{"formula": "Y–VO pair (threefold O site) in HfO₂ at Δμ(O) = −2 eV", "xc": "VASP (HSE06 single points, Freysoldt)", "depth of the first electron [eV]": 1.94, "relaxation energy of the first electron [eV]": 1.18, "binding energy [eV]": 0.802}